Task: estimate the MACE-MPA-0 (machine-learned potential) result for MgPt2Al in I4/mmm.
Answer: min. optical phonon freq. at Γ (imag. as negative) 75.92 cm-1

Q: What does N12-SX give for trigonal Cd3Mg3S4Se2 in No. 156?
A: The computed direct gap Eg,dir is 2.907 eV.

Q: What does OFR2 give for hexagonal V4AlC2P in No. 187?
A: The density of states within about 0.2 eV of the Fermi energy is 0.467 states/eV per atom.

Q: What does optPBE-vdW give for Sb4Se3 in R-3m (-1% uniaxial strain along [1-100])?
A: The energy difference ΔE with respect to the unstrained lattice is 0.510 meV/atom and the uniaxial tensile stress (negative in compression) is -0.536 GPa.

Q: What does PBEsol give for MgZn2Se3 in P3m1 (remark: without LO-TO splitting)?
A: The top zone-centre optical mode is 309 cm-1.

Task: estimate the r²SCAN result for monoclinic InAl4Sb4P in No. 8.
Answer: computed band gap 1.0 eV

Task: estimate the HISS result for cubic NbMnFeSn in No. 216.
Answer: computed band gap 1.5 eV

Task: estimate the r²SCAN result for trigonal LaAl2LuO6 in No. 156.
Answer: min. optical phonon freq. at Γ (imag. as negative) 46.91 cm-1, orientationally averaged electronic relative permittivity εr,∞ 3.877, polarization-averaged long-wavelength refractive index 1.969 and optical anisotropy Δn (ne − no) -0.114

Q: What does AM05 give for Sr2SiGeN4 in I-4 (remark: doubtful: it includes the strain energy of another functional's geometry)?
A: The enthalpy of mixing ΔH_mix from the I-42d end members SrGeN2 and SrSiN2 is 4.367 meV/atom.

Q: What does r²SCAN give for monoclinic Na2AcLuSe4 in No. 10?
A: The theoretical density is 5.732 g cm⁻³, the mean nearest-neighbor separation is 2.942 Å, the a is 7.385 Å, the length of lattice vector b is 4.275 Å, the c lattice constant is 7.440 Å and the β (conventional cell) is 109.6 °.

Task: estimate the LDA result for tetragonal Y4SiGeS2 in No. 119 (remark: doubtful: the average over energy may be far from the value at the Fermi level itself, and can even change the other way).
Answer: density of states within about 0.2 eV of the Fermi energy 0.245 states/eV per atom

Q: What does r²SCAN give for cubic Sr2Si in Fm-3m?
A: The κl,avg (300 K) is 6.862 W m⁻¹ K⁻¹ and the directionally averaged lattice thermal conductivity at 300 K without isotope scattering is 6.918 W m⁻¹ K⁻¹.

Q: What does r²SCAN give for tetragonal Ta2NbC3 in No. 129?
A: The a is 3.160 Å, the c lattice constant is 13.42 Å, the theoretical density is 12.16 g cm⁻³ and the mean nearest-neighbor separation is 2.213 Å.

Task: estimate the r²SCAN result for rhombohedral CaNi4O8 in No. 166 (+1.5% biaxial strain in the (0001) plane, other dimensions held).
Answer: mean nearest-neighbor separation 1.933 Å, shortest bond length from Ca to its first coordination sphere 2.385 Å and first-shell Ca bond distance (max.) 2.385 Å

Q: What does r²SCAN+rVV10 give for cubic ScIrCo4 in No. 216?
A: The computed band gap is 0.0 eV.

Q: What does PBEsol give for tetragonal YNi2Ge2 in No. 139?
A: The ρ0λ along c is 9.434 10⁻¹⁶ Ω m².